Formula	Symmetry	Case	Functional	Largest displacement of a host atom [Å]
Ca₃BPO₃	P6₃/mmc	neutral phosphorus interstitial (Pᵢ), calculated in a cell of 48 atoms	r2SCAN	1.020
PbCo₂F₆	P-31m	neutral cobalt interstitial (Coᵢ), calculated in a cell of 27 atoms	r2SCAN	0.325
HgRhF₆	R-3	neutral rhodium interstitial (Rhᵢ), calculated in a cell of 32 atoms	r2SCAN	0.563
BaPbHf₂O₆	Amm2	neutral lead vacancy defect (Vac_{Pb}), calculated in a cell of 40 atoms	r2SCAN	0.224
BaGaSbF	P4/nmm	neutral nitrogen in an interstitial position (Nᵢ), calculated in a cell of 32 atoms	r2SCAN	0.505
Zr2TiGeO8	Imm2	neutral Li interstitial, 36-atom cell	r2SCAN	0.265
Nb₄SiC₂	Cmcm	neutral niobium vacancy defect (Vac_{Nb}) (16-fold site), calculated in a cell of 42 atoms	r2SCAN	0.265
Y₈SiAs₄S₃	R-3m	neutral neon in an interstitial position (Neᵢ), calculated in a cell of 32 atoms	r2SCAN	0.188
CsTe₄	P2₁/c	neutral tellurium interstitial (Teᵢ), calculated in a cell of 40 atoms	r2SCAN	0.730
Y6PdIn2	P-62m	neutral B interstitial, 27-atom cell	r2SCAN	0.727
K₃AuSe₂	R-3c	neutral selenium interstitial (Seᵢ), calculated in a cell of 24 atoms	HSE06	0.766
Y₈CoIn₃	P6₃mc	neutral yttrium interstitial (Yᵢ), calculated in a cell of 24 atoms	r2SCAN	1.096
Ga₃AlNAs₃	Pm	neutral aluminum-on-gallium antisite defect (Al_{Ga}) (site 3 of 3), calculated in a cell of 32 atoms	r2SCAN	0.042
Cr₃AgO₈	P-1	neutral copper in an interstitial position (Cuᵢ), calculated in a cell of 36 atoms	r2SCAN	0.351
Rh3Cu5	R-3m	neutral N interstitial, 32-atom cell	r2SCAN	0.132
Ba₃InS₄Cl	I4/mcm	neutral sulfur vacancy defect (Vac_{S}), calculated in a cell of 36 atoms	r2SCAN	0.691
LiFeO3	R-3	neutral H interstitial, 40-atom cell	r2SCAN	0.216
Sr₂MgAu₃Ga₄	P-4m2	neutral magnesium interstitial (Mgᵢ), calculated in a cell of 30 atoms	PBEsol	0.674
Ba2Lu2O5	Ima2	neutral Li interstitial, 36-atom cell	r2SCAN	0.448
Cd₂HgZn₃S₆	Pm	neutral mercury interstitial (Hgᵢ), calculated in a cell of 24 atoms	r2SCAN	1.809
hexagonal LaH₃O₃	P6₃/m	neutral hydrogen interstitial (Hᵢ), calculated in a cell of 28 atoms	HSE06	0.590
rutile-type ZrO₂	-	neutral hydrogen in an interstitial position (Hᵢ), calculated in a cell of 24 atoms	r2SCAN	0.342
BeSnPAs	Cc	neutral arsenic vacancy defect (Vac_{As}), calculated in a cell of 32 atoms	r2SCAN	0.429
ordered In₀.₅Ga₀.₅AlO₃	R-3	neutral aluminum interstitial (Alᵢ), calculated in a cell of 40 atoms	r2SCAN	1.550
CaCuSn	P31m	neutral calcium interstitial (Caᵢ), calculated in a cell of 27 atoms	r2SCAN	2.778
ordered Hf₀.₇₅Zr₀.₂₅Ru	Pmmm	neutral hydrogen in an interstitial position (Hᵢ), calculated in a cell of 32 atoms	r2SCAN	0.106
Ta4SiC2	Cmcm	neutral H interstitial, 42-atom cell	r2SCAN	0.050
ordered In₀.₂Ga₀.₈P₀.₄As₀.₆	I-4m2	neutral lithium in an interstitial position (Liᵢ), calculated in a cell of 50 atoms	r2SCAN	0.081
In₂Al₂N₃P	Pm	neutral phosphorus interstitial (Pᵢ), calculated in a cell of 32 atoms	r2SCAN	1.176
BaH₂O₇Br₂	C2/c	neutral argon in an interstitial position (Arᵢ), calculated in a cell of 24 atoms	r2SCAN	0.598
ScRhIn₅	P4/mmm	neutral hydrogen in an interstitial position (Hᵢ), calculated in a cell of 28 atoms	r2SCAN	0.175
ordered CdS₀.₂Se₀.₈	I-4	neutral copper in an interstitial position (Cuᵢ), calculated in a cell of 30 atoms	r2SCAN	0.122